AlInO$_3$ (space group R3c), -2% biaxial strain in the (10-10) plane
functional: GW (G0W0@HSE06)
theoretical energy gap: 4.87 eV

In$_5$PBi$_4$ (space group I-4), at 3 GPa
functional: BLYP
theoretical energy gap: 0.00 eV

FeMn (space group P6mm)
functional: HISS
theoretical energy gap: 0.00 eV

LiYBaTe$_3$ (space group Cmcm)
functional: TASK
theoretical energy gap: 1.91 eV

ordered GeSe$_{0.25}$Te$_{0.75}$ (space group Cm), -1.2% biaxial strain in the (001) plane
functional: HSE12
theoretical energy gap: 0.81 eV

pyrite-type titanium dioxide
functional: WC
theoretical energy gap: 1.43 eV
experiment: TiO2 (anatase, I41/amd): band gap 3.2 eV

ordered Si$_{0.75}$Ge$_{0.25}$C (space group Amm2), at 6 GPa
functional: PBEsol
theoretical energy gap: 1.81 eV

W$_2$VS$_6$ (space group Cm)
functional: vdW-DF2
theoretical energy gap: 0.00 eV